According to r²SCAN, GaOSc2Y in Cmcm has an E_form of -1.59 eV per atom.
At the GGA-PBEsol level, Ge2LaNi2Ti in P-3m1 shows an E_form of -0.79 eV per atom.
At the optB86b-vdW level, SbZr2 in I4/mmm (remark: doubtful: it includes the strain energy of another functional's geometry) shows an E_form of -0.67 eV per atom.
According to rVV10, SbAsTe3 in C2/m has an E_form of -0.04 eV per atom.